compound; symmetry; system; method; remark; result; lab value
NbV4Pt5(101) surface; P4/mmm, #123; thickness t = 10.7 Å; HISS; doubtful: it includes the strain energy of another functional's geometry; surface energy 2.91 J/m²; -
CsRbAgSb; P21/m; neutral Sb vacancy, 32-atom cell, from the pure elements; PBEsol+D3(BJ); doubtful: it includes the strain energy of another functional's geometry; formation energy 2.88 eV; -
Pb3S2Se(100) surface; Immm, #71; thickness t = 10.5 Å; optPBE-vdW; -; ionization energy 4.56 eV; -
Ge10Si3C3; P3m1, #156; neutral silicon vacancy (V_Si) (next to 4 Ge), 48 atoms/cell; GFN1-xTB (tight binding); doubtful: a label or description may not fit the structure that was computed; density of states within about 0.4 eV of the Fermi level 0.229 states/eV per atom; -
wolframite-type GaNbO4(010) surface; -; thickness t = 11.1 Å; HSE06; -; ionization energy 8.44 eV; -
BaSO4(100) surface; Pnma, #62; thickness t = 8.8 Å; optB88-vdW; -; ionization energy 5.72 eV; -
KPtO6I; P312, #149; -; r²SCAN+D3(BJ)-ATM; doubtful; hole mass (harmonic mean over directions) 7.733 m_e; -
SrPdAuGa2; Cmme; neutral Au-on-Ga antisite (4-fold site), 30-atom cell, from the pure elements; MACE-MPA-0 (machine-learned potential); -; formation energy 0.17 eV; -
Ni2In3; P-3m1, #164; nickel-site scandium (Sc_Ni), with 16.7% scandium; HISS; -; density of states within about 0.4 eV of the Fermi level 0.283 states/eV per atom; -
mullite-type Bi2Fe4O9; -; -; GW (G₀W₀@r²SCAN); not the ground state; "calculated widest gap near the Fermi level 2.804 eV; calculated gap between filled and empty levels 2.804 eV"; optical gap = 2.13 eV (mullite-type, powder, direct transition, calcined above 873 K, diffuse reflectance)
BaSrPt; P3m1; (11-20) surface, 11.0 Å film; r2SCAN; -; "mean distance to the nearest neighbour 2.974 Å; distance between the film's outermost nuclei 9.073 Å; shortest distance between two atoms 2.915 Å"; -
GaAlNP; Cm; neutral N vacancy (site 1 of 3), 36-atom cell; r2SCAN; -; "mean outward shift of the defect site's first shell of neighbours 0.059 Å; largest shift of a host atom 0.386 Å"; -
Bi2Te2Se; P21/m; -; HSE12s; -; calculated band gap 0.74 eV; Bi2Te2Se (R-3m): band gap = 0.29 eV (maximum of Bi2Te3-Bi2Se3 alloy series, near this composition)
ordered Si0.5Ge0.5; P-1, #2; neutral lithium interstitial defect (Li_i), 32-atom host supercell, Si-rich regime; r2SCAN; doubtful: it includes the strain energy of another functional's geometry; formation energy 0.41 eV; -
Nb2AlCo5; C222; -; r2SCAN; -; mean distance from Co to its 12 nearest neighbours 2.621 Å; -
Mo5B2P; Fmmm, #69; phosphorus-site arsenic (As_P), 1-in-4 replacement; MACE-MPA-0 (machine-learned potential); -; substitution energy 1.06 eV; -